Calculated properties

With r2SCAN+rVV10, we obtain for C$_{10}$H$_{14}$Cd$_2$Cl$_4$CuN$_4$O$_8$ [P$\bar{1}$] an absolute difference between majority- and minority-spin VBM energies of 0.38 eV and a fully spin-polarised energy range at the bottom of the conduction band of 0.37 eV.